First-principles data

Ti4CoNi3 (space group Amm2, No. 38) by HSEsol (remark: doubtful: it includes the strain energy of another functional's geometry) → mixing enthalpy with respect to Cmcm TiCo and Cmcm TiNi 16.36 meV per atom
Ti2CoNi (space group Amm2, No. 38) by mBEEF (remark: doubtful: it includes the strain energy of another functional's geometry) → mixing enthalpy with respect to Cmcm TiCo and Cmcm TiNi 14.18 meV per atom